Simulation summary

| compound | space group | functional | density of states within about 0.4 eV of the Fermi level [states/eV per atom] |
|---|---|---|---|
| NbW3S2Se6 | #156 | vdW-DF3-opt2 | 0.229 |